Computed values

formula, space group, method, theoretical minimum direct energy gap [eV], theoretical fundamental gap including spin–orbit effects [eV]
PaCr2AgO8, I-4m2, r²SCAN, 0.75, 0.51